Simulation summary

At the LDA level, VCo2 (Immm) (on the lattice of VPt2) (remark: doubtful) shows an average DOS within approximately ±0.2 eV of the Fermi level of 1.771 states/eV per atom, a mean Fermi velocity ⟨v_F⟩ of 2.039 10⁵ m/s, a spin polarization around the Fermi energy of -41.00 % and a maximum local spin moment of 1.249 μ_B.
At the r²SCAN level, hexagonal NiCo₃ (P6₃/mmc, hexagonal) (-2.4% uniaxial strain parallel to [1-100]) shows a computed electronic band gap of 0.0 eV.